According to a mean-field microkinetic model on rev-vdW-DF2 (worse than guessing on published processes), thermal ALD of TiSi2 on Si/Ti-terminated C54-TiSi2(131) (axes a < b < c) from Ti(CH3)2Cp2, then Si2H6 (doses: 10 Pa for 2 s then 100 Pa for 10 s, with 5 s purges) (remark: this model missed its lab check; the model has no sink for the precursor's carbon, so any that stays limits growth; saturation is unsure, as dense layers rebuild the surface; no growth of TiSi2, with solid SiC favoured; that may be false, as this functional puts deposition too far uphill) has a net Si growth per cycle (100 °C) of 0.00 atoms/nm², a net Ti growth per cycle (100 °C) of 0.00 atoms/nm², a net Si growth per cycle (400 °C) of 0.00 atoms/nm² and a net Ti growth per cycle (400 °C) of 0.00 atoms/nm². According to a mean-field microkinetic model on rev-vdW-DF2 (worse than guessing on published processes), thermal ALD of ZrSi2 on Si-terminated ZrSi2(021) (axes c < a < b) from ZrCpCl3, then Si2Cl6, then H2 (doses: 10 Pa for 2 s then 100 Pa for 10 s then 100 Pa for 10 s, with 5 s purges) (remark: this model missed its lab check; the model has no sink for the precursor's carbon, so any that stays limits growth; no growth of ZrSi2; that may be false, as this functional puts deposition too far uphill) has a net Si growth per cycle (300 °C) of 0.00 atoms/nm² and a net Zr growth per cycle (300 °C) of 0.00 atoms/nm². At the level of a mean-field microkinetic model on RPBE//rev-vdW-DF2 (worse than guessing on published processes), thermal ALD of Ti5Si3 on Si/Ti-terminated Ti5Si3(0001) from Ti(CH3)Cl3, then SiH3Cl (doses: 10 Pa for 2 s then 100 Pa for 10 s, with 5 s purges) (remark: this model missed its lab check; growth from the precursor alone may be false; the model has no sink for the precursor's carbon, so any that stays limits growth; saturation is unsure, as dense layers rebuild the surface; no growth of Ti5Si3; that may be false, as this functional puts deposition too far uphill; not yet steady) shows a net Si growth per cycle (100 °C) of 0.018 atoms/nm² and a net Ti growth per cycle (100 °C) of 0.00 atoms/nm².